Calculated properties

According to ωB97X-D3(BJ), gaseous ZrH3Cl⁻ (doublet, anion of: chlorotrihydridozirconium) has a widest angle at zirconium between two Zr–H bonds of 118 °. At the ωB97X-D3(BJ) level, gaseous ZrCpH3 (name: (cyclopentadienyl)trihydridozirconium) shows a widest angle at zirconium between two Zr–H bonds of 112 °.